Computed values

monoclinic CsCdPdBr6 (space group C2, monoclinic) | r2SCAN+rVV10 | hole mass (at 3° from a): 3.6 m_e | hole mass (along b): 16 m_e | hole mass (at 3° from the normal to the ab plane): 38 m_e
monoclinic K3YSb2Te6 (space group C2/m, monoclinic) | r2SCAN+rVV10 | hole mass (along a): 0.43 m_e | hole mass (along b): 0.43 m_e | hole mass (normal to the ab plane): 22 m_e
monoclinic K2DySbTe4 (space group P2/m, monoclinic) | r2SCAN+rVV10 | hole mass (along a): 0.43 m_e | hole mass (along b): 1.0 m_e | hole mass (normal to the ab plane): 9.3 m_e
rhombohedral Ca2PbUS6 (space group R3, rhombohedral) | r2SCAN+rVV10 | hole mass (in the ab plane): 1.4 m_e | hole mass (along c): 0.88 m_e
rhombohedral Rb2K2ZnBi2 (space group R-3m, rhombohedral) | r2SCAN+rVV10 | hole mass (in the ab plane): 2.0 m_e | hole mass (along c): 3.3 m_e
NaSbP2S6 (space group P21/c) | r²SCAN | hole mass (along b): 1.6 m_e | hole mass (at 9° from the normal to the ab plane): 2.5 m_e | hole mass (at 9° from a): 3.8 m_e
monoclinic Ba2PH (space group P21/c, monoclinic) | r2SCAN+rVV10 | hole mass (along b): 0.49 m_e | hole mass (at 6° from [10−1]): 0.73 m_e | hole mass (at 8° from [101]): 4.9 m_e
BaMgSe2 (space group Cmcm) | r2SCAN+rVV10 | hole mass (along c): 0.30 m_e | hole mass (along b): 2.4 m_e | hole mass (along a): 5.0 m_e
triclinic CuSeO3 (space group P-1, triclinic) | r²SCAN | hole mass (at 5° from a): 8.8 m_e
tetragonal Ba3PbCl8 (space group I4/mmm, tetragonal) | r2SCAN+rVV10 | hole mass (in the ab plane): 1.6 m_e | hole mass (along c): 5.2 m_e
monoclinic Ho4TiO4Se4 (space group C2/m, monoclinic) | r²SCAN | hole mass (along b): 0.24 m_e | hole mass (along a): 1.4 m_e | hole mass (normal to the ab plane): 10 m_e
triclinic C9H5ClN2OS (space group P-1, triclinic) | r2SCAN+rVV10 | hole mass (along a): 1.6 m_e
Nb2P4O15 (space group P-1) | r²SCAN | hole mass (at 3° from c): 2.8 m_e | hole mass (at 19° from [110]): 9.9 m_e | hole mass (at 13° from [1−10]): 23 m_e
rhombohedral InHf3F15 (space group R-3c, rhombohedral) | r²SCAN | hole mass (in the ab plane): 19 m_e | hole mass (along c): 29 m_e
monoclinic K6IBr5 (space group C2/m, monoclinic) | r2SCAN+rVV10 | hole mass (at 9° from [101]): 4.3 m_e | hole mass (at 9° from [10−1]): 7.8 m_e | hole mass (along b): 8.1 m_e
trigonal KLi2AcBi2 (space group P-3m1, trigonal) | r2SCAN+rVV10 | hole mass (in the ab plane): 0.36 m_e | hole mass (along c): 0.68 m_e